| formula | symmetry | functional | remark | ΔE relative to the P$\bar{3}$m1 ordered structure (0% unlike pairs) [meV atom⁻¹] |
|---|---|---|---|---|
| monoclinic TaPtSe$_{4}$ | C2/c, no. 15 | PET-OMat-S (machine-learned potential) | doubtful: it includes the strain energy of another functional's geometry | 89.55 |
| hexagonal ZrTaGaC | P6$_{3}$mc, no. 186 | DFT (r2SCAN) | doubtful | -38.62 |